DFT results

amorphous InGaZnO4 (cooled at 3 K/ps), Ga atom (bonded to 4 O; 3.60 Å from the defect) at an O vacancy holding one H (charge -1; as H on metal; the missing O was bonded to 3 In; nearest metals In at 1.9 Å, In at 1.9 Å, In at 2.0 Å, Zn at 2.9 Å and Ga at 3.5 Å)
functional: r²SCAN
remark: such values missed their lab check; a learned potential made the glass; metals trap two of the electrons, and in HSE06 such forms are almost never as stable as charge +1; includes a lasting rearrangement of the glass
NQCC C_Q for Ga-71: 15.8 MHz
electric-field-gradient (EFG) asymmetry η: 0.59